quartz (O₂Si) (P3₂21, no. 154), Zr_Si-Ge_Si pair, charge -1, spin 1/2, about C1 symmetry, nucleus: O with 1 Ge at 1.80 Å and 1 Zr at 1.92 Å, 1.8 Å from the atom with the most spin by DD-PBE0 on HSE06 geometries (remark: a lower, rearranged state exists) → isotropic ¹⁷O hyperfine coupling a -10.5 MHz, axial ¹⁷O hyperfine coupling b (A∥ = a + 2b) -4.11 MHz, quadrupole coupling eQVzz/h of ¹⁷O -3.70 MHz, net spin on the atom (in its Voronoi cell) 0.022 electrons